DFT results

r2SCAN molecular dynamics gives the recoil ejection of HfBr2 from the surface of m-HfO2(-111) (bare, then O exchanged for 2 Br, 0.8/nm²) (one trajectory at a recoil energy of 18.18 eV, collective outward-normal kick to HfBr2 including bridging ligands, 5 Hf-O and 3 Br-Hf surface bonds, Hf 1.98 Å below the highest atom, 1.31 nm² cell, 0 K, departing species defined as the kicked atoms and any ligands hanging on them, excluding any that split off) a force pulling the departing fragment back (at 16.56 fs) of 6.27 eV/Å, a force pulling the departing fragment back (at 34.43 fs) of 6.53 eV/Å, a force pulling the departing fragment back (at 55.43 fs) of 4.76 eV/Å, a force pulling the departing fragment back (at 76.43 fs) of 4.17 eV/Å, a force pulling the departing fragment back (at 103.42 fs) of 4.50 eV/Å and a force pulling the departing fragment back (at 133.42 fs) of 2.62 eV/Å.